Ge2LaPd2 (space group I4/mmm) was studied in r2SCAN, where its cell length a equals 4.384 Å, its cell parameter along the c axis equals 10.13 Å, its mass per unit volume equals 8.479 g/cm3, its mean nearest-neighbour distance equals 2.688 Å, its shortest La–X distance (X in the first shell) equals 3.344 Å and its d_max from La to its first coordination shell equals 3.349 Å. Experimentally, it has a = 4.338, c = 10.063 Å (CeAl2Ga2 type).